Simulation summary

Compound, Symmetry, Theory, Result
SrBiMnFeO6, "R3, No. 146", r2SCAN+U, "single-axis rms displacement u_rms (Sr, 298 K) 0.077 Å; single-axis rms displacement u_rms (Bi, 298 K) 0.079 Å; single-axis rms displacement u_rms (Mn, 298 K) 0.055 Å; single-axis rms displacement u_rms (Fe, 298 K) 0.064 Å; single-axis rms displacement u_rms (O, 298 K) 0.082 Å"
tin tungstate, "P2_13, No. 198", r2SCAN, "single-axis rms displacement u_rms (Sn, 298 K) 0.114 Å; single-axis rms displacement u_rms (W, 298 K) 0.103 Å; single-axis rms displacement u_rms (O, 298 K) 0.155 Å"
CdS, P63mc, r2SCAN+rVV10, "single-axis rms displacement u_rms (Cd, 298 K) 0.140 Å; single-axis rms displacement u_rms (S, 298 K) 0.126 Å"
BaCoOsO6, "P312, No. 149", r2SCAN+U, "single-axis rms displacement u_rms (Ba, 298 K) 0.100 Å; single-axis rms displacement u_rms (Co, 298 K) 0.075 Å; single-axis rms displacement u_rms (Os, 298 K) 0.072 Å; single-axis rms displacement u_rms (O, 298 K) 0.098 Å"
MgRu2O6, P321, r2SCAN, "single-axis rms displacement u_rms (Mg, 298 K) 0.066 Å; single-axis rms displacement u_rms (Ru, 298 K) 0.048 Å; single-axis rms displacement u_rms (O, 298 K) 0.066 Å"
CsSi(P2O7)F, "P2_1, No. 4", r2SCAN, "single-axis rms displacement u_rms (Cs, 298 K) 0.139 Å; single-axis rms displacement u_rms (Si, 298 K) 0.080 Å; single-axis rms displacement u_rms (P, 298 K) 0.079 Å; single-axis rms displacement u_rms (O, 298 K) 0.102 Å; single-axis rms displacement u_rms (F, 298 K) 0.109 Å"
Mg2RhIrO8, "Cmmm, No. 65", r2SCAN, "single-axis rms displacement u_rms (Mg, 298 K) 0.073 Å; single-axis rms displacement u_rms (Rh, 298 K) 0.055 Å; single-axis rms displacement u_rms (Ir, 298 K) 0.053 Å; single-axis rms displacement u_rms (O, 298 K) 0.076 Å"
ZnInAlTeSe3, "P1, No. 1", r2SCAN+rVV10, "single-axis rms displacement u_rms (Zn, 298 K) 0.122 Å; single-axis rms displacement u_rms (In, 298 K) 0.114 Å; single-axis rms displacement u_rms (Al, 298 K) 0.106 Å; single-axis rms displacement u_rms (Te, 298 K) 0.106 Å; single-axis rms displacement u_rms (Se, 298 K) 0.108 Å"
lead diselenite, "P2_1/c, No. 14", r2SCAN, "single-axis rms displacement u_rms (Pb, 298 K) 0.128 Å; single-axis rms displacement u_rms (Se, 298 K) 0.111 Å; single-axis rms displacement u_rms (O, 298 K) 0.145 Å"
BaAg2GeSe4, "I222, No. 23", r2SCAN+rVV10, "single-axis rms displacement u_rms (Ag, 298 K) 0.177 Å; single-axis rms displacement u_rms (Ba, 298 K) 0.120 Å; single-axis rms displacement u_rms (Ge, 298 K) 0.105 Å; single-axis rms displacement u_rms (Se, 298 K) 0.118 Å"
InSbS, "Cm, No. 8", r2SCAN+rVV10, "single-axis rms displacement u_rms (In, 298 K) 0.121 Å; single-axis rms displacement u_rms (Sb, 298 K) 0.114 Å; single-axis rms displacement u_rms (S, 298 K) 0.125 Å"
ordered CuIn0.5Al0.5SeS, "C2, No. 5", r2SCAN, "single-axis rms displacement u_rms (Cu, 298 K) 0.131 Å; single-axis rms displacement u_rms (In, 298 K) 0.104 Å; single-axis rms displacement u_rms (Al, 298 K) 0.096 Å; single-axis rms displacement u_rms (Se, 298 K) 0.097 Å; single-axis rms displacement u_rms (S, 298 K) 0.097 Å"